{"compound": "4H-SiC", "system": "point defect O_{C}, 4H polytype, hexagonal (h) C site, neutral, O relaxed off the site, 1e20 defects/cm³, 300 K, relaxation-time approximation", "method": "r²SCAN + T-matrix and Boltzmann transport", "remark": "this method missed its lab check; rough, as a distortion around the defect is nearly unstable", "phonon frequency (below which 50% of the heat is carried) [THz]": 5.3, "phonon mean free path (below which 50% of the heat is carried) [nm]": 88}
{"compound": "zincblende Ge0.5Si0.5", "system": "point defect O_{Ge}, ordered model, neutral, O relaxed off the site, like an interstitial beside a vacancy, 1e20 defects/cm³, 300 K, relaxation-time approximation", "method": "HSE06 (partly with r²SCAN force constants) + T-matrix and Boltzmann transport", "remark": "the same calculation in r2SCAN missed its lab check; from a small supercell, whose images affect the defect strongly; the real, disordered material conducts heat much less well", "phonon frequency (below which 50% of the heat is carried) [THz]": 1.2, "phonon mean free path (below which 50% of the heat is carried) [nm]": 920}
{"compound": "rocksalt MgO", "system": "point defect Fe_{Mg}, charge +1, 5 unpaired electrons, no free-carrier scattering, 1e20 defects/cm³, 300 K, relaxation-time approximation", "method": "r²SCAN + T-matrix and Boltzmann transport", "remark": "this method missed its lab check on dopants that give free carriers; the defect's scattering is probably a little low; leaves out scattering by the defect's spin or reorientation", "phonon frequency (below which 50% of the heat is carried) [THz]": 6.2, "phonon mean free path (below which 50% of the heat is carried) [nm]": 31}
{"compound": "zincblende BN", "system": "point defect Si_{B}, charge +1, no free-carrier scattering, 1e20 defects/cm³, 300 K, relaxation-time approximation", "method": "r²SCAN + T-matrix and Boltzmann transport", "remark": "this method missed its lab check on dopants that give free carriers; the defect's scattering is probably a little low", "phonon frequency (below which 50% of the heat is carried) [THz]": 7.7, "phonon mean free path (below which 50% of the heat is carried) [nm]": 380}
{"compound": "alpha-Al2O3", "system": "point defect K_{Al}, charge -2, K relaxed off the site, no free-carrier scattering, 1e20 defects/cm³, 300 K, relaxation-time approximation", "method": "r²SCAN + T-matrix and Boltzmann transport", "remark": "this method missed its lab check on dopants that give free carriers; the defect's scattering is probably a little low", "phonon frequency (below which 50% of the heat is carried) [THz]": 3.9, "phonon mean free path (below which 50% of the heat is carried) [nm]": 57}
{"compound": "bixbyite In2O3", "space_group": "Ia-3", "system": "Cu on In's site, S6-symmetric In site, neutral, 2 unpaired electrons, 1e20 defects/cm³, 300 K, relaxation-time approximation", "method": "PBEsol (partly with r²SCAN force constants) + T-matrix and Boltzmann transport", "remark": "the same calculation in r2SCAN missed its lab check; leaves out scattering by the defect's spin or reorientation", "phonon frequency (below which 50% of the heat is carried) [THz]": 1.5, "phonon mean free path (below which 50% of the heat is carried) [nm]": 120}
{"compound": "zincblende InP", "system": "point defect Sb_{In}, neutral, 1e20 defects/cm³, 300 K, relaxation-time approximation", "method": "r²SCAN + T-matrix and Boltzmann transport", "remark": "this method missed its lab check", "phonon frequency (below which 50% of the heat is carried) [THz]": 2.0, "phonon mean free path (below which 50% of the heat is carried) [nm]": 140}
{"compound": "beta-Ga2O3", "system": "point defect Pt_{Ga}, octahedral Ga site, charge +1, no free-carrier scattering, 1e20 defects/cm³, 300 K, relaxation-time approximation", "method": "r²SCAN + T-matrix and Boltzmann transport", "remark": "this method missed its lab check on dopants that give free carriers; the defect's scattering is probably a little low", "phonon frequency (below which 50% of the heat is carried) [THz]": 2.2, "phonon mean free path (below which 50% of the heat is carried) [nm]": 75}
{"compound": "zincblende GaAs", "system": "point defect Ru_{Ga}, charge +1, no free-carrier scattering, 1e20 defects/cm³, 300 K, relaxation-time approximation", "method": "HSE06 (partly with r²SCAN force constants) + T-matrix and Boltzmann transport", "remark": "the same calculation in r2SCAN missed its lab check on dopants that give free carriers; the defect's scattering is probably a little low; from a small supercell, whose images affect the defect strongly", "phonon frequency (below which 50% of the heat is carried) [THz]": 1.6, "phonon mean free path (below which 50% of the heat is carried) [nm]": 240}
{"compound": "wurtzite AlN", "space_group": "P63mc", "system": "Bi on Al's site, neutral, 1e20 defects/cm³, 300 K, relaxation-time approximation", "method": "PBEsol (partly with r²SCAN force constants) + T-matrix and Boltzmann transport", "remark": "the same calculation in r2SCAN missed its lab check", "phonon frequency (below which 50% of the heat is carried) [THz]": 6.9, "phonon mean free path (below which 50% of the heat is carried) [nm]": 44}
{"compound": "wurtzite ZnO", "space_group": "P63mc", "system": "Y on Zn's site, charge +1, no free-carrier scattering, 1e20 defects/cm³, 300 K, relaxation-time approximation", "method": "PBEsol (partly with r²SCAN force constants) + T-matrix and Boltzmann transport", "remark": "the same calculation in r2SCAN missed its lab check on dopants that give free carriers; the defect's scattering is probably a little low", "phonon frequency (below which 50% of the heat is carried) [THz]": 2.3, "phonon mean free path (below which 50% of the heat is carried) [nm]": 60}
{"compound": "C", "space_group": "Fd-3m", "system": "point defect Cu_{i}, charge +1, no free-carrier scattering, 1e20 defects/cm³, 300 K, relaxation-time approximation", "method": "r²SCAN + T-matrix and Boltzmann transport", "remark": "this method missed its lab check on dopants that give free carriers; may not be converged in the phonon mesh; rough, as a distortion around the defect is nearly unstable", "phonon frequency (below which 50% of the heat is carried) [THz]": 11, "phonon mean free path (below which 50% of the heat is carried) [nm]": 110}
{"compound": "diamond-cubic Ge", "system": "point defect Cu_{i}, charge +1, no free-carrier scattering, 1e20 defects/cm³, 300 K, relaxation-time approximation", "method": "HSE06 (partly with r²SCAN force constants) + T-matrix and Boltzmann transport", "remark": "the same calculation in r2SCAN missed its lab check on dopants that give free carriers; rough, as an atom is too loosely held to be harmonic; rough, as it relaxed to another structure than r2SCAN's; that move may be an artifact of one k-point", "phonon frequency (below which 50% of the heat is carried) [THz]": 0.94, "phonon mean free path (below which 50% of the heat is carried) [nm]": 1000}
{"compound": "diamond cubic Si", "space_group": "Fd-3m", "system": "point defect N_{Si}, neutral, 1 unpaired electron, N relaxed off the site, 1e20 defects/cm³, 300 K, relaxation-time approximation", "method": "PBEsol (partly with r²SCAN force constants) + T-matrix and Boltzmann transport", "remark": "the same calculation in r2SCAN missed its lab check; leaves out scattering by the defect's spin or reorientation; from a small supercell, whose images affect the defect strongly; sensitive to a small gap between the defect's levels", "phonon frequency (below which 50% of the heat is carried) [THz]": 1.4, "phonon mean free path (below which 50% of the heat is carried) [nm]": 1600}
{"compound": "wurtzite GaN", "space_group": "P63mc", "system": "Ta on Ga's site, charge +2, no free-carrier scattering, 1e20 defects/cm³, 300 K, relaxation-time approximation", "method": "HSE06 (partly with r²SCAN force constants) + T-matrix and Boltzmann transport", "remark": "the same calculation in r2SCAN missed its lab check on dopants that give free carriers; the defect's scattering is probably a little low; from a small supercell, whose images affect the defect strongly", "phonon frequency (below which 50% of the heat is carried) [THz]": 1.9, "phonon mean free path (below which 50% of the heat is carried) [nm]": 810}
{"compound": "zincblende GaSb", "system": "point defect Si_{Ga}, charge +1, no free-carrier scattering, 1e20 defects/cm³, 300 K, relaxation-time approximation", "method": "HSE06 (partly with r²SCAN force constants) + T-matrix and Boltzmann transport", "remark": "the same calculation in r2SCAN missed its lab check on dopants that give free carriers; the defect's scattering is probably a little low", "phonon frequency (below which 50% of the heat is carried) [THz]": 1.2, "phonon mean free path (below which 50% of the heat is carried) [nm]": 680}
{"compound": "zinc indium gallium oxide ZnInGaO4", "space_group": "R3m", "system": "point defect La_{Ga}, ordered model, neutral, 1e20 defects/cm³, 300 K, relaxation-time approximation", "method": "HSE06 (partly with r²SCAN force constants) + T-matrix and Boltzmann transport", "remark": "the same calculation in r2SCAN missed its lab check; the real, disordered material conducts heat much less well", "phonon frequency (below which 50% of the heat is carried) [THz]": 1.3, "phonon mean free path (below which 50% of the heat is carried) [nm]": 230}
{"compound": "c-BP", "system": "point defect Mg_{i}, charge +2, no free-carrier scattering, 1e20 defects/cm³, 300 K, relaxation-time approximation", "method": "r²SCAN + T-matrix and Boltzmann transport", "remark": "this method missed its lab check on dopants that give free carriers", "phonon frequency (below which 50% of the heat is carried) [THz]": 3.9, "phonon mean free path (below which 50% of the heat is carried) [nm]": 850}
{"compound": "cubic AlAs", "system": "point defect H_{As}, charge +2, H relaxed off the site, no free-carrier scattering, 1e20 defects/cm³, 300 K, relaxation-time approximation", "method": "HSE06 (partly with r²SCAN force constants) + T-matrix and Boltzmann transport", "remark": "the same calculation in r2SCAN missed its lab check on dopants that give free carriers; the defect's scattering is probably a little low", "phonon frequency (below which 50% of the heat is carried) [THz]": 1.4, "phonon mean free path (below which 50% of the heat is carried) [nm]": 310}
{"compound": "tetragonal rutile SnO2", "system": "point defect In_{Sn}, charge -1, no free-carrier scattering, 1e20 defects/cm³, 300 K, relaxation-time approximation", "method": "HSE06 (partly with r²SCAN force constants) + T-matrix and Boltzmann transport", "remark": "the same calculation in r2SCAN missed its lab check on dopants that give free carriers; the defect's scattering is probably a little low", "phonon frequency (below which 50% of the heat is carried) [THz]": 3.0, "phonon mean free path (below which 50% of the heat is carried) [nm]": 85}
{"compound": "zincblende InAs", "system": "point defect Si_{As}, charge -1, no free-carrier scattering, 1e20 defects/cm³, 300 K, relaxation-time approximation", "method": "r²SCAN + T-matrix and Boltzmann transport", "remark": "this method missed its lab check on dopants that give free carriers; the defect's scattering is probably a little low; the host's gap nearly or wholly closes in this functional", "phonon frequency (below which 50% of the heat is carried) [THz]": 1.1, "phonon mean free path (below which 50% of the heat is carried) [nm]": 400}
{"compound": "baddeleyite-type HfO2", "system": "point defect S_{O}, threefold O site, neutral, S relaxed off the site, 1e20 defects/cm³, 300 K, relaxation-time approximation", "method": "r²SCAN + T-matrix and Boltzmann transport", "remark": "this method missed its lab check; the host's anharmonic force constants fit less well than usual", "phonon frequency (below which 50% of the heat is carried) [THz]": 2.1, "phonon mean free path (below which 50% of the heat is carried) [nm]": 40}
{"compound": "β-Si3N4", "space_group": "P63/m", "system": "C on Si's site, neutral, 1e20 defects/cm³, 300 K, relaxation-time approximation", "method": "r²SCAN + T-matrix and Boltzmann transport", "remark": "this method missed its lab check; this method makes the pure crystal's conductivity far too high", "phonon frequency (below which 50% of the heat is carried) [THz]": 4.2, "phonon mean free path (below which 50% of the heat is carried) [nm]": 320}
{"compound": "zincblende AlP", "system": "point defect Mg_{Al}, charge -1, no free-carrier scattering, 1e20 defects/cm³, 300 K, relaxation-time approximation", "method": "PBEsol (partly with r²SCAN force constants) + T-matrix and Boltzmann transport", "remark": "the same calculation in r2SCAN missed its lab check on dopants that give free carriers; the defect's scattering is probably a little low", "phonon frequency (below which 50% of the heat is carried) [THz]": 2.3, "phonon mean free path (below which 50% of the heat is carried) [nm]": 360}